Fr2Pu3O8(TeO3)2 [P-1]
functional: r²SCAN+U
dNN(Pu–O): 1.77 angstrom
dNN(Te–O): 1.85 angstrom
dNN(Fr–O): 3.08 angstrom

monoclinic La4Pt2Au5 [P2/m]
functional: r²SCAN
resistivity × MFP, worst axis: 21.9 ×10⁻¹⁶ Ω m²

tetragonal CaGa [I4/mmm]
functional: r²SCAN
CIE 1976 lightness: 82
a* coordinate in CIELAB color space: 0.00
CIELAB b*: 6
CIELAB chroma C*: 6

Ba3CaOs2O9 [P-3m1]
functional: HSE06
calculated electronic band gap: 2.42 eV

tetragonal Ti4NiRh3 [P4/mmm]
functional: r²SCAN
ε2^inter(3 eV): 21
ε2^inter(5 eV): 12

orthorhombic Rb3IO5 [Cmcm]
functional: HSE06
calculated electronic band gap: 3.91 eV

monoclinic PrNb3O9 [P2_1/c]
functional: r²SCAN
remark: 4f levels left out
distance to the convex hull: 0.0 meV atom⁻¹
density ρ: 5.53 g/cm3

CsYCoCl6 [C2]
functional: r²SCAN+U+rVV10
electron effective mass along [010]: 29 mₑ
effective electron mass at 4° to the a direction: 49 mₑ

hexagonal LaMg2Cu9 [P6_3/mmc]
functional: r²SCAN
shortest Cu–Cu distance: 2.45 angstrom
dNN(Mg–Cu): 2.83 angstrom
dNN(La–Cu): 2.91 angstrom

hexagonal Ti3PdC2 [P6_3/mmc]
functional: r²SCAN
average partial charge on titanium by Bader partitioning: 1.64 e
average partial charge on palladium by Bader partitioning: -1.07 e
average partial charge on carbon by Bader partitioning: -1.93 e

orthorhombic YCoAl3 [Pnma]
functional: r²SCAN
shear elastic modulus: 63.4 GPa
Young's modulus (Y): 157 GPa
Poisson coefficient: 0.24
density ρ: 4.39 g/cm3
B: 101 GPa
universal elastic anisotropy (AU): 0.31

monoclinic Pm2MnCl8 [C2/m]
functional: r²SCAN+U+rVV10
b-axis hole effective mass: 4.2 mₑ
valence-band hole effective mass at an angle of 2° to the reciprocal axis c*: 22 mₑ

tetragonal HfNbNi2Si4 [P4mm]
functional: r²SCAN
3p-projected electron count per Si site in the occupied bands: 2.8
silicon 3p band centre (filled states only, Fermi level at zero): -3.85 eV

monoclinic Ca2PtZn [P2_1/m]
functional: r²SCAN
ε1 at 633 nm: -3.1
imaginary relative permittivity (2nk) at 633 nm: 11

orthorhombic FrYCuS3 [Cmcm]
functional: r²SCAN+rVV10
4d-projected electron count per Y site in the occupied bands: 1.8
3d-projected electron count per Cu site in the occupied bands: 9.5
copper 3d band centre (filled states only, Fermi level at zero): -2.66 eV
3p-projected electron count per S site in the occupied bands: 4.9
sulfur 3p band centre (filled states only, Fermi level at zero): -2.26 eV

Fe2SiS4 [Pnma]
functional: r²SCAN
B0: 70 GPa

monoclinic Sc4Nb2Al3C3 [C2/c]
functional: r²SCAN
scandium 3d density of states at the Fermi energy per eV per scandium atom: 0.61
niobium 4d density of states at the Fermi energy per eV per niobium atom: 0.76
aluminum 3p density of states at the Fermi energy per eV per aluminum atom: 0.36
carbon 2p density of states at the Fermi energy per eV per carbon atom: 0.13

monoclinic Sr8Ga2Sn [C2/m]
functional: r²SCAN
dNN(Sr–Ga): 3.22 angstrom
dNN(Sr–Sn): 3.46 angstrom

MgNb2Pd9 [P4/mmm]
functional: r²SCAN
volume-specific absorption cross-section σ_abs/V of a small sphere in H₂O (400–700 nm): 8.7 μm²/μm³
volume-specific absorption cross-section σ_abs/V of a small sphere in H₂O (700–1350 nm): 2.2 μm²/μm³

Ca5YbO6 [C2/m]
functional: r²SCAN
ε2^inter(0.5 eV): 4.8
ε2^inter(0.75 eV): 3.0
ε2^inter(1 eV): 2.1
ε2^inter(1.25 eV): 1.6
ε2^inter(1.5 eV): 1.3
ε2^inter(2 eV): 0.93

cubic MoIr7 [Fm-3m]
functional: r²SCAN
B0: 369 GPa

triclinic Ca2P2O7·2H2O
functional: r²SCAN shifted to the HSE06 gap
photon energy hν at the 1 per micron onset of direct absorption: 7.84 eV
calculated E_onset − Eg: 0.78 eV
photon energy hν at the 10 per micron onset of direct absorption: 8.75 eV
direct optical absorption coefficient α at λ = 589 nm: 0.00 per μm
ideal solar cell efficiency η (thickness L = 0.5 μm, direct absorption): 0.0 %

hexagonal Sc3CoRu2Ga3 [P-62m]
functional: r²SCAN
electric field gradient Vzz at Sc: 1.63 ×10²¹ V/m²
Sc quadrupolar asymmetry parameter ηQ: 0.25
magnitude of e²qQ/h at the Sc site: 8.69 MHz
highest pure quadrupole resonance frequency of scandium: 1.85 MHz
electric field gradient Vzz at Co: 9.90 ×10²¹ V/m²
Co quadrupolar asymmetry parameter ηQ: 0.00

tetragonal MnSn4Se5 [I4]
functional: r²SCAN+rVV10
dNN(Mn–Se): 2.68 angstrom
dNN(Sn–Se): 2.85 angstrom

monoclinic Na2Tl2IrO6 [C2/m]
functional: r²SCAN
magnetic moment at the Ir site: 0.50 μ_B

hexagonal MnPt5 [P-62m]
functional: r²SCAN
average partial charge on manganese by Bader partitioning: 1.11 e
average partial charge on platinum by Bader partitioning: -0.22 e

V3Cu2 [I4/mmm]
functional: r²SCAN
magnetization M: 0.00 μB per atom

tetragonal KLiMnS2 [I-4m2]
functional: r²SCAN
average partial charge on potassium by Bader partitioning: 0.84 e
average partial charge on lithium by Bader partitioning: 0.87 e
average partial charge on manganese by Bader partitioning: 1.10 e
average partial charge on sulfur by Bader partitioning: -1.40 e

cubic Zn8As5P [F-43m]
functional: r²SCAN
volume per atom: 20.2 Å^3/atom

monoclinic MnAlCl6 [C2]
functional: r²SCAN+U+rVV10
Js: 0.26 T

orthorhombic Rh5Pt3 [Cmmm]
functional: r²SCAN
ε2^inter(3 eV): 14
ε2^inter(5 eV): 3.9

hexagonal Y4Au9Al13 [P-6m2]
functional: r²SCAN
ε2^inter(0.5 eV): 84
ε2^inter(0.75 eV): 62
ε2^inter(1 eV): 45
ε2^inter(1.25 eV): 29
ε2^inter(1.5 eV): 21
ε2^inter(2 eV): 14